1. hydroxylated (101) face of α-cristobalite SiO2 with 4.9 OH nm⁻² present as single silanols, band of the O-H stretch of OH bonded to Si and Zr (one mode per cell) at the reacting site after the step Zr-O-H* + Hf(NMe2)4 → Zr-O-Hf(NMe2)3* + HNMe2 (earlier: ZrCl4 binds at O-H and loses Cl as HCl, then H2O replaces the grafted group's Cl with OH, releasing HCl (three times)), cell area 1.6 nm²: rev-vdW-DF2 (remark: such values missed their lab check in r2SCAN+rVV10; the product may have lower forms) harm. freq. 3499 cm⁻¹